Computed values

formula	symmetry	case	functional	result
Mo1 Se1 Te1	P-6m2, no. 187	Cl incorporated on the Se sublattice, 1 in every 8 substituted	PBE+D3(BJ)	lattice constant a 3.382 Å; lattice constant c 13.12 Å; mean distance from the doped site to its 3 nearest neighbours 2.500 Å; change in volume per atom -0.254 %
Co3 Ir1 Si4	R3, no. 146	Ge incorporated on the Si sublattice (next to 6 Co, 1 Ir and 6 Si), 6.25% Ge doping	r2SCAN	lattice constant a 6.349 Å; lattice constant c 7.827 Å; mean distance from the doped site to its 13 nearest neighbours 2.620 Å; change in volume per atom 0.729 %
Ga1 In1 Te4 Zn1	I-4, no. 82	Li incorporated on the Zn sublattice, 1 in every 5 substituted	PBEsol	lattice constant a 5.978 Å; lattice constant c 12.06 Å; mean distance from the doped site to its 4 nearest neighbours 2.734 Å; change in volume per atom -0.403 %
Pt1 Se4 Zr1	P-3m1, no. 164	-	PBE+D3(BJ)	lattice constant a 3.730 Å; lattice constant c 11.08 Å
Ge1 Ni1 Pt1 Si1	P21/m, no. 11	-	PBE	lattice constant a 5.374 Å; lattice constant b 3.572 Å; lattice constant c 6.085 Å; density 10.08 g/cm³; mean distance to the nearest neighbour 2.386 Å; β of the conventional cell 90.04 °
ordered Cd0.5Hg0.5Se0.5Te0.5	R3m, no. 160	-	PBEsol	lattice constant a 4.458 Å; lattice constant c 21.80 Å; density 6.898 g/cm³; mean distance to the nearest neighbour 2.696 Å; shortest distance between two atoms 2.662 Å
ordered SnSe1.25S0.75	Cm, no. 8	-	r2SCAN+D3(BJ)	lattice constant a 13.02 Å; lattice constant b 7.527 Å; lattice constant c 6.148 Å; density 5.322 g/cm³; mean distance to the nearest neighbour 2.635 Å; β of the conventional cell 90.35 °
molybdenum mononitride (MoN)	P31c, no. 159	O incorporated on the N sublattice (site 2 of 2), 1 in every 16 substituted	LDA	lattice constant a 5.646 Å; lattice constant c 5.609 Å; mean distance from the doped site to its 6 nearest neighbours 2.204 Å; change in volume per atom 0.138 %